Simulation summary

rev-vdW-DF2 gives monolayer ZrS2 on a polar monolayer of CuInP2Se6 (√3×√3 on 1×1 cells, rotated by 30°, the polar layer strained to fit, as the polar layer's dipole switches from away from ZrS2 to toward it) (remark: not checked against measurements; rough, as the gap is nearly or fully closed; sensitive to the choice of valence shells) an area-normalised change in total energy of -0.39 meV Å⁻².
rev-vdW-DF2 predicts that a heterobilayer of MoS₂ stacked on polar α-In₂Se₃ ((√7×√7)R19° on (2×2) supercells, strain on the polar layer, polarization reversed from away from MoS₂ to toward MoS₂) (remark: not checked against measurements; sensitive to the choice of valence shells) has an area-normalised change in total energy of 1.26 meV Å⁻².
rev-vdW-DF2 predicts that a heterobilayer with SnS₂ on top of polar CuBiP₂S₆ ((√3×√3)R30° on (1×1) supercells, strain on the polar layer, polarization reversed from away from SnS₂ to toward SnS₂) (remark: not checked against measurements) has an area-normalised change in total energy of -1.18 meV Å⁻², a change in electrostatic potential discontinuity (vacuum above the slab minus vacuum below it) of 0.605 V, a shift in CB offset, SnS₂ edge minus polar-layer edge of -0.351 eV and an atom-averaged electrostatic potential shift, SnS₂ minus polar layer of 0.346 V.
rev-vdW-DF2 gives 1L-BN on polar 1L-Al₂Se₃ (α-In₂Se₃ type) (√7×√7 on √3×√3 cells, rotated by 11°, the polar layer strained to fit, as the polar layer's dipole switches from away from BN to toward it) (remark: not checked against measurements; sensitive to the choice of valence shells) an area-normalised change in total energy of 0.34 meV Å⁻².
optB86b-vdW gives monolayer ZrS2 on a polar monolayer of α-In2Se3-type In2Te3 (2×2 on √3×√3 cells, rotated by 30°, the polar layer strained to fit, as the polar layer's dipole switches from away from ZrS2 to toward it) (remark: not checked against measurements; rough, as the gap is nearly or fully closed; sensitive to the choice of valence shells) an area-normalised change in total energy of -0.71 meV Å⁻².